Formula; Space group; Case; Functional; Remark; Weakest principal silicon-29 hyperfine coupling [MHz]; ²⁹Si A-tensor principal component of second-largest magnitude [MHz]; Largest-magnitude principal component of A(²⁹Si) [MHz]
diamond cubic Si; Fd-3m; Au on Si's site next to interstitial F, charge 0, spin 1, about Cs symmetry, nucleus: Si with 3 Si at 2.33 to 2.34 Å and 1 Au at 2.43 Å, with the most spin, mean of 3 alike; DFT-HSE06; "the ground state is unsure; the isotropic part lacks core polarization"; -31.2; -31.4; -84.4